First-principles data

| crystal | symmetry | case | functional | remark | result |
|---|---|---|---|---|---|
| ordered Hf0.75Zr0.25N | No. 187 | C_N (next to 6 Hf), 1 in 16 | PBEsol | - | density of states within about 0.4 eV of the Fermi energy 0.245 states/eV per atom |
| intermetallic CeAu4ZnGa | No. 119 | - | r²SCAN | doubtful: the cells may be in different spin or electronic states, so their differences needn't come from the stated change | density of states within about 0.4 eV of the Fermi energy 0.756 states/eV per atom; spin polarization P close to the Fermi level 52.66 % |
| CaPt3B (calcium platinum boride) | No. 187 | - | mTASK | - | density of states within about 0.4 eV of the Fermi energy 0.176 states/eV per atom |
| SrPdSi (strontium palladium silicide) | No. 198 | Pt_Pd, 1 in 16 | r2SCAN+SOC | - | density of states within about 0.4 eV of the Fermi energy 0.283 states/eV per atom |
| intermetallic SrMg6Zn4 | No. 187 | Ca_Mg (12-fold site), 1 in 18 | optPBE-vdW | - | density of states within about 0.4 eV of the Fermi energy 0.410 states/eV per atom |
| intermetallic Ru5Co | No. 164 | Ni_Co, 16.7% Ni | PBEsol | - | density of states within about 0.4 eV of the Fermi energy 0.931 states/eV per atom; spin polarization P close to the Fermi level -4.65 %; largest single-site spin moment (m_max) 1.208 μ_B |
| ThPo2Br2 | No. 12 | S_Br, 1 in 12 | N12 | - | density of states within about 0.4 eV of the Fermi energy 0.203 states/eV per atom |
| intermetallic Sc2CoAl3 | No. 194 | - | HSE12s | - | density of states within about 0.4 eV of the Fermi energy 0.392 states/eV per atom |
| intermetallic La4Pt3Au | No. 25 | - | r2SCAN+SOC | - | density of states within about 0.4 eV of the Fermi energy 0.722 states/eV per atom |
| intermetallic FeRhNi2 | No. 123 | Rh_Fe^{0}, 32-atom cell | r²SCAN | - | density of states within about 0.4 eV of the Fermi energy 0.648 states/eV per atom; spin polarization P close to the Fermi level -36.92 %; total magnetic moment per cell 42.68 μ_B; largest single-site spin moment (m_max) 3.306 μ_B |
| intermetallic AuCu3Sn2Bi2 | No. 156 | V_Bi^{0} (next to 3 Au and 3 Cu), 32-atom cell | optB88-vdW | - | density of states within about 0.4 eV of the Fermi energy 0.412 states/eV per atom |
| ordered Na0.625Li0.375 | No. 229 | - | PBEsol | - | density of states within about 0.4 eV of the Fermi energy 0.457 states/eV per atom; highest phonon frequency at q = 0 for the cell used in the calculation 200.6 cm^-1; ΔE_mix vs. Im-3m Na and Im-3m Li 44.56 meV/atom |
| LaMo2Si2C | No. 123 | N_C, 25% N | OFR2 | - | density of states within about 0.4 eV of the Fermi energy 0.518 states/eV per atom |
| Ti6C5O | C2/m | - | optPBE-vdW | - | density of states within about 0.4 eV of the Fermi energy 0.287 states/eV per atom |
| Hf3CN2 | No. 123 | Pb_Hf (next to 2 C and 4 N), 1 in 24 | r2SCAN+SOC | - | density of states within about 0.4 eV of the Fermi energy 0.241 states/eV per atom |
| intermetallic IrSn2 | No. 225 | - | mBEEF | - | density of states within about 0.4 eV of the Fermi energy 0.426 states/eV per atom |
| intermetallic Ti3Nb2 | No. 139 | H_i^{0}, 25-atom cell | PBEsol | - | density of states within about 0.4 eV of the Fermi energy 1.416 states/eV per atom |
| Au7AgSn2Sb2 (gold silver tin antimonide) | No. 12 | Al_Sn, 1 in 8 | PBEsol | - | density of states within about 0.4 eV of the Fermi energy 0.376 states/eV per atom |
| intermetallic PtAuGa2 | No. 164 | V_Ga^{0}, 36-atom cell | PBEsol | - | density of states within about 0.4 eV of the Fermi energy 0.337 states/eV per atom |
| intermetallic LaPt2Al3 | No. 191 | Pt_Al^{0}, 36-atom cell | PBEsol | - | density of states within about 0.4 eV of the Fermi energy 0.533 states/eV per atom |
| intermetallic MgZr2Pd9 | No. 123 | Zr_Pd^{0} (site 3 of 4), 24-atom cell | HSE06 | - | density of states within about 0.4 eV of the Fermi energy 0.331 states/eV per atom |
| ZrTaIr2 | P4/mmm | - | r²SCAN | - | density of states within about 0.4 eV of the Fermi energy 0.672 states/eV per atom |
| δ-MoN | No. 186 | Pd_Mo (site 1 of 2), 1 in 16 | r²SCAN | - | density of states within about 0.4 eV of the Fermi energy 0.379 states/eV per atom |
| Chevrel phase CaMo6S8 | - | P_S (next to 1 Ca and 3 Mo), 1 in 16 | r2SCAN+D3(BJ) | - | density of states within about 0.4 eV of the Fermi energy 0.508 states/eV per atom |